LiRuF6 (P312, trigonal) was studied in MACE-MPA-0 (machine-learned potential) (remark: without LO-TO splitting), where its highest phonon wavenumber at q = 0 (without LO–TO splitting) equals 619 cm⁻¹.

Sr4Br7Cl (Pm, monoclinic) was studied in TM, where its E_f equals -2.4 eV/atom.